an isolated slab with 12 metal-atom layers built from bulk P42/nmc Hf0.5Zr0.5O2 in the (100) orientation (bare slab with cations ordered in alternating Hf and Zr planes, Miller indices for a 3.6 × 3.6 × 5.2 Å cell) was studied in r2SCAN+rVV10 (remark: the same calculation in HSE06 missed its lab check; it may have no barrier to the lower form; only metastable; the k-mesh can miss a band edge), where its ionisation energy I from bulk Ev at the face with higher E_vac equals 7.05 eV and its ionization energy from the bulk VBM at the surface with the lower vacuum level equals 6.21 eV. Within one-shot HSE06 on r2SCAN+rVV10 orbitals and geometries, a freestanding HfO2 membrane with (-111) faces and 6 cation layers, derived from the monoclinic P21/c polymorph (2×1 surface cell, no adsorbates) (remark: not checked against measurements; the k-mesh can miss a band edge) is found to have an ionization energy averaged over both surfaces of 7.60 eV, an electron affinity χ (two-surface average) of 2.20 eV and a calculated electronic band gap (counting any surface states) of 5.4 eV.